CSc3 (R-3m), (11-20) surface, 9.8 Å film
functional: DFT (r2SCAN)
surface energy: 1.6 J/m2

Ag4CuIn (Amm2), (010) surface, 7.4 Å film
functional: PET-MAD-S 1.6 (machine-learned potential)
surface energy: 0.9 J/m2

RbCaCl3 (rubidium calcium chloride) (P4/mbm), (100) surface, 11.1 Å film
functional: WC
surface energy: 0.3 J/m2

LaPd2Sn2 (C2/m), (010) surface, 6.8 Å film
functional: PET-OMat-S (machine-learned potential)
surface energy: 1.0 J/m2

CuAl2-type dichromium boride, (101) surface, 6.5 Å film
functional: DFT (PBEsol)
surface energy: 3.9 J/m2

BiSc5 (Cmmm), (100) surface, 6.7 Å film
functional: DFT (r2SCAN)
surface energy: 1.1 J/m2

MgRh2W (P4/mmm), (110) surface, 4.0 Å film
functional: r2SCAN+SOC
surface energy: 2.3 J/m2

KNaO5SmTa (P4/nmm), (100) surface, 11.3 Å film
functional: PET-OMat-S+D3(BJ) (machine-learned potential)
surface energy: 1.0 J/m2

LaY4Au5 (P4/mmm), (110) surface, 5.0 Å film
functional: r2SCAN+SOC
remark: doubtful: it includes the strain energy of another functional's geometry
surface energy: 1.0 J/m2

Sb2SiZn (I-42d), (110) surface, 12.8 Å film
functional: DFT-LDA
remark: doubtful: it includes the strain energy of another functional's geometry
surface energy: 0.7 J/m2

Rh3W (Pmmn), (001) surface, 14.2 Å film
functional: hybrid DFT (HSE06)
remark: doubtful: it includes the strain energy of another functional's geometry
surface energy: 2.7 J/m2

P2Ru3Ti (Pmc2_1), (110) surface, 9.8 Å film
functional: DFT (PBEsol)
surface energy: 2.5 J/m2

Al3Ru2 (I4/mmm), (110) surface, 4.3 Å film
functional: OFR2
remark: doubtful: it includes the strain energy of another functional's geometry
surface energy: 2.3 J/m2

GePtZr (Pnma), (010) surface, 5.9 Å film
functional: hybrid DFT (HSE06)
remark: doubtful: it includes the strain energy of another functional's geometry
surface energy: 2.2 J/m2

AuCuSr2 (P2_1/m), (010) surface, 8.9 Å film
functional: DFT (r2SCAN)
surface energy: 0.6 J/m2

CdO6SnW (P4_2nm), (100) surface, 7.3 Å film
functional: HISS
remark: doubtful: it includes the strain energy of another functional's geometry
surface energy: 0.9 J/m2

BaBeHP (P3m1), (11-20) surface, 9.9 Å film
functional: DFT (r2SCAN)
surface energy: 0.6 J/m2

HfIn4Pd5 (P4/mmm), (110) surface, 9.4 Å film
functional: DFT (PBEsol)
surface energy: 1.0 J/m2

BiCaMg2P (P3m1), (11-20) surface, 4.5 Å film
functional: DFT (r2SCAN)
surface energy: 0.6 J/m2

RbVO3 (rubidium metavanadate) (Pbcm), (010) surface, 17.0 Å film
functional: DFT (r2SCAN)
surface energy: 0.3 J/m2

Cs2H6Si (Fm-3m), (110) surface, 8.9 Å film
functional: N12
remark: doubtful: it includes the strain energy of another functional's geometry
surface energy: 0.1 J/m2

NiAs-type TiSe (P63/mmc), (11-20) surface, 5.0 Å film
functional: SevenNet-0 (machine-learned potential)
surface energy: 0.7 J/m2

GaPdRu2Sc4 (R-3m), (11-20) surface, 6.8 Å film
functional: hybrid DFT (HSE06)
remark: doubtful: it includes the strain energy of another functional's geometry
surface energy: 1.7 J/m2

Cu2La2O5 (Pbam), (010) surface, 10.4 Å film
functional: r2SCAN+D3(BJ)
surface energy: 1.0 J/m2